DFT results

| Formula | Symmetry | Case | Functional | Remark | Result |
|---|---|---|---|---|---|
| LiNbO3-type ZnGeO3 | - | Ag substituting for Zn, 1 of 14 replaced | r²SCAN | - | length of lattice vector a 5.033 Å; c lattice constant 13.07 Å; average of the 3 shortest interatomic distances from the doping site 2.140 Å; volume change per atom 0.802 % |
| Ba4Ag2O | P2_1/m | (010) facet, t_film = 11.7 Å | PBEsol | - | vacuum work function 2.3 eV |
| InGa3Al4N8 | P3m1 | Zn substituting for Al (site 4 of 4), 1 in 12 | PET-OMat-S (machine-learned potential) | - | substitution energy 3.9 eV |
| orthorhombic gersdorffite (NiAsS) | - | (010) facet, t_film = 11.2 Å | r²SCAN | doubtful: a label or description may not fit the structure that was computed | vacuum work function 5.0 eV |
| IrCo2Ni | P-6m2 | (11-20) facet, t_film = 5.2 Å | LDA | - | vacuum work function 4.8 eV |
| Pd8AuZn2 | C2/m | (001) surface, 5.9 Å film | HSE06 | - | density of states N(E) averaged over approximately E_F ± 0.2 eV 0.409 states/eV per atom |
| SrPtZn | P4/nmm | (100) facet, t_film = 8.7 Å | r²SCAN | - | calculated E_g 0.0 eV |
| TaSn2 | Fddd | (100) surface, 4.2 Å film | HSE06 | - | density of states N(E) averaged over approximately E_F ± 0.2 eV 0.648 states/eV per atom |